Calculated properties

## Pt3Ge (No. 12), (11-1) slab, outermost layer Pt, subsurface PtGe
r²SCAN results
work function: 5.24 eV

## chalcopyrite CdSnP2 (I-42d), (101) surface, ending in half a plane of P over Cd, P and Sn
r²SCAN+rVV10 results
specific surface energy: 0.89 J/m^2

## AuAsOS (P21), Se on As's site, site 2a at 0.45 0.39 0.7
r²SCAN with HSE06 band edges results
number of unpaired electrons (q = +1): 0.00
number of unpaired electrons (q = 0): 1
number of unpaired electrons (q = -1): 0.00

## ScLaF6 (No. 225), (110) slab, outermost layer 2 F, subsurface LaScF2, from the bulk band edges
r²SCAN results
electron affinity χ: 3.58 eV